DFT results

Compound	Space group	Case	Theory	Remark	Result
K6Si2O7	#14	-	r²SCAN	-	ρ_calc 2.63 g/cc; energy relative to the most stable decomposition products -27 meV/atom; cohesive energy 4.66 eV atom⁻¹
AuScW2O8	#13	-	an optimally tuned hybrid (PBE-based)	-	SR exact-exchange weight from optimal tuning 33.1 %; ⟨r²⟩ − ⟨r⟩² of the Wannier function used for tuning 1.35 Å²
Ti2NbC(101) surface	#12	-	r²SCAN	-	E_surf 1.91 J/m^2
Hf2ZrAl	#194	-	r²SCAN	-	net magnetization 0.00 μB per atom
Mn3Co2	#166	-	r²SCAN	-	shear elastic modulus 80 GPa; E-modulus 196 GPa
lithium calcium silicate	#121	-	r2SCAN+rVV10	-	ρ_calc 3.00 g/cc; energy relative to the most stable decomposition products -26 meV/atom; cohesive energy 5.65 eV atom⁻¹
Bi24TiSb7Te48	Cm	-	r2SCAN+rVV10	the magnetic order is undecided	site magnetic moment (max.) 0.83 Bohr magnetons; saturation magnetic polarisation Js 0.00 T; energy of the lowest non-ferromagnetic order relative to the ferromagnetic state 0.0 meV per magnetic atom
HfAsSe	#71	-	r²SCAN	-	net magnetization 0.00 μB per atom
Nb2Co3Ge	#194	-	r2SCAN+rVV10	-	ρ_calc 8.90 g/cc; energy relative to the most stable decomposition products 44 meV/atom; cohesive energy 5.69 eV atom⁻¹; total density of states (TDOS) at EF 0.63 per eV per atom
phenakite-type Be2GeO4	-	neutral oxygen vacancy defect (v(O)), O-rich regime	r²SCAN	-	ΔEf 4.65 eV
Y2CrSbO7	#74	-	r2SCAN+U	-	free energy of adsorption ΔG_ads of OH 1.24 eV; OER overpotential 0.34 V; Gibbs free energy change for converting adsorbed OH to adsorbed O 1.57 eV; unsigned offset of the step free energy ΔG(OH → O) from 1.6 eV 0.03 eV
Y5Pt3	#193	-	r²SCAN	-	cell volume per atom 23.9 Å3/atom